| crystal | symmetry | functional | result |
|---|---|---|---|
| NbMoO5 | P-1, #2 | r2SCAN | energy of formation -2.46 eV per atom |
| Zr6Ti7B16 | R-3m, #166 | r2SCAN | volume 11.2 Å³ per atom |